DFT results

formula  symmetry  theory  modulus of rigidity (G) [GPa]  Young's modulus of elasticity [GPa]  Poisson ratio  theoretical density [g/cm³]  hydrostatic bulk modulus [GPa]  universal elastic anisotropy (A_U)
monoclinic La3RhAl  No. 12  r²SCAN  15.7  41.9  0.34  6.29  42.3  1.5